Crystal	System	Method	Remark	Electron energy at which the ionization cross section peaks [eV]
gaseous C6H5F	name: fluorobenzene	binary-encounter-Bethe (BEB) theory on G0W0 levels//ωB97X-D3(BJ)	not checked against measurements	80
gaseous Co(NMe2)	name: (dimethylamido)cobalt	binary-encounter-Bethe (BEB) theory on Hartree-Fock orbitals with an ωB97M-V threshold	not checked against measurements; its ionization threshold is unsure; a ground state's spin is unsure; spin-contaminated	83